Computed values

When orthorhombic Sc3InBi2O4 [Amm2] is calculated with DFT-HSE06, the computed bandgap energy is 0.00 eV.
We ran MS0 on cubic RuCuP [F-43m] (constrained to the RuPdP lattice) and found that its computed bandgap energy is 0.00 eV.
When hexagonal CrCo5 [P-62m] is calculated with DFT-r2SCAN (remark: doubtful), the computed bandgap energy is 0.00 eV.
We ran GW (G0W0@r²SCAN) on rhombohedral KAsTe2 [R3m] and found that its computed bandgap energy is 1.28 eV.
When orthorhombic Ti3Ru [Immm] (+1% isotropic strain within the (001) plane) is calculated with DFT-HSE06, the computed bandgap energy is 0.00 eV.
When orthorhombic RbH2I [Pmmn] is calculated with DFT-r2SCAN, the computed bandgap energy is 5.03 eV.
We ran DFT-HSE06 on monoclinic Mg2Cd2Hg2TeS5 [C2] (-3% uniaxial deformation along [010]) and found that its computed bandgap energy is 1.67 eV.
When tetragonal ordered Cs0.5Rb0.5BrF [I4mm] (under 1 GPa pressure) is calculated with DFT-HSE06, the computed bandgap energy is 3.82 eV.
When orthorhombic chlorine azide (N3Cl) [Cmc2_1] is calculated with r²SCAN0, the computed bandgap energy is 4.62 eV.
When tetragonal RbInS2 [I4/mcm] is calculated with CAM-B3LYP, the computed bandgap energy is 5.96 eV.
We ran DFT-PBEsol on orthorhombic ordered Ga0.6Al0.4As0.2Sb0.8 [Imm2] and found that its computed bandgap energy is 0.27 eV.
When BaAu2Sn2 [P21/m] is calculated with HSE03+SOC, the computed bandgap energy is 0.00 eV.